Formula  Symmetry  System  Functional  Remark  Result
monoclinic hafnia  P21/c, no. 14  P(Hf) defect, charge -1, C1 symmetry, local vibrational mode: the only one  HSE06 at r²SCAN's lattice  its lab check passed, but had no case like this; may lie within the host's longitudinal optical band  harmonic wavenumber 863 cm-1
dimerized Ge(100)-(2×1) slab with one Ge–OH and one Ge–H bond per dimer (all Ge–OH on the same side of the row)  -  band of the antisymmetric C-H stretch of CH2 bonded to C and N (2 modes per cell) at the reacting site after the step O-H* + Hf(NEtMe)4 → O-Hf(NEtMe)3* + HNEtMe, computational cell 1.3 nm² in area  r²SCAN+rVV10  the product may have lower forms  harmonic wavenumber (intensity-weighted mean) 2932 cm-1; anharmonic wavenumber (Morse estimate) 2793 cm-1; harmonic wavenumber with D in place of H 2173 cm-1
α-gallium nitride  -  nearest-neighbor N(i)–Si(Ga) pair, charge 0, Cs symmetry, local vibrational mode: the 4th highest of 11, mainly a stretch of N-Si  r2SCAN  -  harmonic wavenumber 809 cm-1; harmonic wavenumber (³⁰Si in place of ²⁸Si at the defect's Si) 804 cm-1; harmonic wavenumber (¹⁵N in place of ¹⁴N at an N 1.77 Å from the defect's Si) 792 cm-1
(001) face of silicon (2×1 structure, rest of the surface covered with H)  -  band of the antisymmetric deformation of GeH3 bonded to Ge (2 modes per cell) at the reacting site after the step GeH4(g) → GeH3* + H* (at the two atoms of one dimer (bare Ge and bare Ge)), computational cell 2.4 nm² in area  rev-vdW-DF2  the product may have lower forms  harmonic wavenumber (intensity-weighted mean) 846 cm-1
non-crystalline SiO2 with fluorine at an areal density of 4.1 atoms/nm²  -  band of the antisymmetric Si-F stretch of F bonded to Si (one mode per cell), computational cell 1.5 nm² in area  r²SCAN+rVV10  such values missed their lab check in r2SCAN+rVV10; one small patch, and a learned potential made the glass  harmonic wavenumber 1002 cm-1
NH2/NH-terminated β-Si3N4(0001) (6.0 NH2 nm⁻², 6.0 NH nm⁻²)  -  band of the antisymmetric Mo-C stretch of C bonded to Mo and O (mixed with the skeletal bend at C bonded to Mo and O; 2 modes per cell) at the reacting site after the step Mo(CO)6 → Mo(CO)5* + CO, computational cell 1.5 nm² in area  PBEsol  such values missed their lab check in r2SCAN+rVV10; the product may have lower forms  harmonic wavenumber (intensity-weighted mean) 421 cm-1
gaseous TiF2  -  name: titanium difluoride  ωB97X-D3(BJ)  -  harmonic wavenumber (mode 1 of 3 in ascending order) 119 cm-1; harmonic wavenumber (mode 2 of 3 in ascending order) 622 cm-1; harmonic wavenumber (mode 3 of 3 in ascending order) 734 cm-1
bixbyite In2O3  Ia-3  C on O's site next to W on In's site, charge +3, C1 symmetry, further mode above the host's phonon bands: the only one, largest on an O with 1 W, 3 In and 2 O as neighbours  r2SCAN  -  harmonic wavenumber 676 cm-1
4H-silicon carbide  P63mc, no. 186  nearest-neighbor F(i)–F(i) pair, 4H polytype, charge 0, C1 symmetry, local vibrational mode: the highest of 2, mainly a stretch of Si-F, in a phonon gap  RPBE at r²SCAN's lattice  its lab check passed, but had no case like this  harmonic wavenumber 677 cm-1
clean (0001) surface of ruthenium  -  band of the in-plane vibration of H bonded to three Ru (the lower in wavenumber of 2 such; one mode per cell) at the reacting site before the step Me* + H* → CH4 (earlier: CH4 dissociates at a bond to H), computational cell 1.0 nm² in area  PBEsol  such values missed their lab check in r2SCAN+rVV10  harmonic wavenumber 777 cm-1
IGZO (InGaZnO4)  P2/m, no. 10  F(i) defect, Ga and Zn ordered in rows, charge -1, Cs symmetry, local vibrational mode: the 2nd highest of 3, mostly of atoms other than the defect's F  RPBE at r²SCAN's lattice  its lab check passed, but had no case like this  harmonic wavenumber 710 cm-1
gaseous RhBr2  -  name: rhodium dibromide  ωB97X-D3(BJ)  -  harmonic wavenumber (mode 1 of 4 in ascending order) 46 cm-1; harmonic wavenumber (mode 2 of 4 in ascending order) 46 cm-1; harmonic wavenumber (mode 3 of 4 in ascending order) 221 cm-1; harmonic wavenumber (mode 4 of 4 in ascending order) 336 cm-1
cubic yttria  Ia-3, no. 206  nearest-neighbor Si(Y)–Al(Y) pair, charge -1, C1 symmetry, local vibrational mode: the 3rd highest of 5 found about its light atoms, mainly a stretch of O-Al  RPBE at r²SCAN's lattice  its lab check passed, but had no case like this; the structure may be metastable in r2SCAN  harmonic wavenumber 651 cm-1
α-aluminum oxide  -  nearest-neighbor Hf(Al)–C(O) pair, charge -1, C1 symmetry, local vibrational mode: the highest of 2  r2SCAN  its lab check passed, but had no case like this  harmonic wavenumber 1061 cm-1; harmonic wavenumber (¹³C in place of ¹²C at the defect's C) 1026 cm-1
2H-tungsten diselenide  -  nearest-neighbor H(i)–V(W) pair, 2H polytype, at the measured lattice, charge -1, C2v symmetry, local vibrational mode: the 3rd highest of 3, a bend or wag of H across its bonds to W and W  PBEsol  the ground state's spin is unsure; may depend on the cell's size and k-points  harmonic wavenumber 734 cm-1
wurtzite zinc oxide  -  N(i) defect, charge +1, Cs symmetry, local vibrational mode: the highest of 2, mainly a stretch of O-N  HSE06 at r²SCAN's lattice  its lab check passed, but had no case like this  harmonic wavenumber 1557 cm-1